Calculated properties

We ran HSE06 on La1 O6 Ru1 Sr2 (P-1, No. 2) (same cell size and shape as Ba₂LaRuO₆) and found that its computed band gap is 2.3 eV. We ran DD-r2SCANH on Cl1 Cs1 F2 (R-3m, No. 166) and found that its computed direct gap E_g,dir is 9.065 eV.